gallium telluride (Ga₂Te₅) (space group C2/m); r2SCAN and r2SCAN+rVV10; electronic permittivity: 12.2; ionic permittivity: 18.2; refractive index: 3.50; birefringence: 1.150; reflectance below the gap: 0.309; electronic polarisability: 42.2 Å³ per formula unit
strontium copper sulfide (Sr₂Cu₂S₃) (space group C2/m), at a temperature of 300 K; r2SCAN meta-GGA; lattice thermal conductivity within one 100 nm grain (a): 2.0 W/(m K); lattice thermal conductivity within one 100 nm grain (b): 3.4 W/(m K); lattice thermal conductivity within one 100 nm grain (c): 1.4 W/(m K)
X1-Nd₂SiO₅, at a temperature of 600 K; r2SCAN meta-GGA; lattice thermal conductivity: 2.0 W/(m K); isotopically pure lattice thermal conductivity: 2.0 W/(m K); lattice thermal conductivity in 100 nm grains: 1.7 W/(m K); lattice thermal diffusivity: 0.73 mm²/s; isochoric heat capacity: 2.71 MJ/(m³ K); heat capacity weighted anharmonic linewidth percent of frequency: 5.1
yttrium manganese aluminum sulfide (YMnAlS₄) (space group Imma); r2SCAN meta-GGA; rms displacement along one axis at 0 K (Y): 0.042 Å; rms displacement along one axis at 0 K (Mn): 0.055 Å; rms displacement along one axis at 0 K (Al): 0.051 Å; rms displacement along one axis at 0 K (S): 0.052 Å
barium lanthanum iron sulfide (BaLa₂FeS₅) (space group I4/mcm); r2SCAN+U and PBEsol+U; static permittivity: 59.9
Mo3Te2Se2S2 (space group P3m1), electrons; HSE06 + SOC; Seebeck coefficient at 900 K (doping 1e+18 per cm³): 5 μV/K; Seebeck coefficient at 900 K (doping 1e+19 per cm³): 4 μV/K; Seebeck coefficient at 900 K (doping 1e+20 per cm³): -2 μV/K; Seebeck coefficient at 900 K (doping 1e+21 per cm³): -25 μV/K
AlB2-type VB₂ (space group P6/mmm); r2SCAN meta-GGA; strongest Raman line: 936 cm-1
rutile MgF2 (space group P42/mnm), holes; HSE06 + SOC; Seebeck coefficient at 300 K (doping 1e+18 per cm³): 635 μV/K; Seebeck coefficient at 300 K (doping 1e+19 per cm³): 437 μV/K; Seebeck coefficient at 300 K (doping 1e+20 per cm³): 245 μV/K; Seebeck coefficient at 300 K (doping 1e+21 per cm³): 89 μV/K